DFT results

We ran PET-OMat-S (machine-learned potential) on Sb3Al3PAs5 [P3m1] and found that its energy of formation is -0.05 eV/atom.

When Cd$_3$Ni$_7$Sr$_2$O$_{14}$ [C2/m, No. 12] is calculated with PBE+U, the energy of formation is -1.26 eV/atom.